Simulation summary

According to LAK on r2SCAN geometries, an In atom (bonded to 5 O at 2.07 to 2.22 Å) in amorphous InGaZnO4 of low density (4.75 g/cm³) (defect-free, quenched sample 3) (remark: such values missed their lab check, which had only other elements; a learned potential made the glass) has a ¹¹⁵In nuclear quadrupole coupling constant (C_Q) of -202 MHz.